First-principles data

crystal	symmetry	case	method	DOS near E$_{F}$ (about ±0.4 eV) [states/eV per atom]	spin polarisation of the electronic states near the Fermi level [%]	maximum local spin moment [μ_B]
AlMn$_{4}$W	F$\bar{4}$3m	Re$_\text{Mn}$, site fraction 1/16	DFT-r2SCAN	0.725	41.65	1.674